Calculated properties

r2SCAN predicts that Si<sub>3</sub>Ge<sub>7</sub>C<sub>2</sub> (space group Cm, monoclinic) has an electronic density of states near the Fermi level (within about 0.4 eV) of 0.086 states/eV per atom.
r2SCAN gives Si<sub>8</sub>C<sub>7</sub>Ge (space group Pm, monoclinic) (+0.75% uniaxial strain along [001]) an electronic density of states near the Fermi level (within about 0.4 eV) of 0.074 states/eV per atom.
LDA gives GeBi<sub>2</sub>Ga<sub>2</sub>Te<sub>7</sub> (space group P3m1, trigonal) (at 3 GPa) (remark: doubtful: the average over energy may be far from the value at the Fermi level itself, and can even change the other way) an electronic density of states near the Fermi level (within about 0.4 eV) of 0.347 states/eV per atom.
PBE gives WGeSi (space group Ibam) (-2.4% uniaxial strain along [010]) an electronic density of states near the Fermi level (within about 0.4 eV) of 0.197 states/eV per atom.
revPBE predicts that Li<sub>4</sub>NbAg<sub>3</sub>O<sub>8</sub> (space group C2/m, monoclinic) (on the lattice of Li4NbCu3O8) (remark: doubtful) has an electronic density of states near the Fermi level (within about 0.4 eV) of 0.387 states/eV per atom.
PBE predicts that CrN (space group I4/mmm, tetragonal) (remark: doubtful) has an electronic density of states near the Fermi level (within about 0.4 eV) of 0.537 states/eV per atom.
LDA predicts that Fe6AgSn4 (space group R-3m) has an electronic density of states near the Fermi level (within about 0.4 eV) of 0.798 states/eV per atom, a spin polarization near E<sub>F</sub> of -36.85 % and a max. atomic spin moment m<sub>s</sub> of 2.003 Bohr magnetons.
PBE predicts that NbMo<sub>3</sub>S<sub>8</sub> (space group Imm2, orthorhombic) (+1% biaxial strain in the (001) plane, other dimensions held) (remark: doubtful) has an electronic density of states near the Fermi level (within about 0.4 eV) of 0.237 states/eV per atom.
PBE+D3(BJ) gives Ge4S5Se3 (space group P3m1) an electronic density of states near the Fermi level (within about 0.4 eV) of 0.182 states/eV per atom.
LDA gives Hg<sub>2</sub>Sb<sub>2</sub>Te<sub>5</sub> (space group P-3m1, trigonal) (P-3m1 order with 29% unlike pairs) an electronic density of states near the Fermi level (within about 0.4 eV) of 0.340 states/eV per atom.
LDA predicts that Pd<sub>2</sub>Ni<sub>3</sub> (space group Immm, orthorhombic) (spins ferromagnetic) has an electronic density of states near the Fermi level (within about 0.4 eV) of 1.620 states/eV per atom, a spin polarization near E<sub>F</sub> of -56.89 % and a max. atomic spin moment m<sub>s</sub> of 0.733 Bohr magnetons.
SCAN gives spinel MnFe2O4 (space group Fd-3m) an electronic density of states near the Fermi level (within about 0.4 eV) of 0.133 states/eV per atom, a spin polarization near E<sub>F</sub> of -99.34 % and a max. atomic spin moment m<sub>s</sub> of 4.120 Bohr magnetons. Measurements on it find an ordered moment of 4.6 μB (spinel, powder, for Mn, 4.2 K, mean over tetrahedral A site, about 81% Mn, rest Fe, neutron diffraction).